{"compound": "RePd5Pb", "space_group": "P4/mmm", "method": "DFT (PBEsol)", "ΔEf [eV/atom]": 0.06}
{"compound": "V11Ir", "space_group": "Immm", "method": "DFT (PBEsol)", "lowest ω_opt(Γ) (< 0 if imaginary) [cm⁻¹]": 143.6}
{"compound": "Nb3Pd4Si4", "space_group": "Immm", "method": "DFT (r2SCAN)", "θD from the mean sound velocity [K]": 394.3}
{"compound": "Ni7Pd2", "space_group": "P-62m", "method": "EAM (force field)", "Voigt–Reuss–Hill shear modulus [GPa]": 26.32, "modulus of elasticity (Hill average) [GPa]": 74.21, "elastic stiffness coefficient c11 [GPa]": 198.0, "elastic stiffness coefficient c12 [GPa]": 127.5, "elastic stiffness coefficient c13 [GPa]": 79.57, "elastic stiffness coefficient c33 [GPa]": 264.6}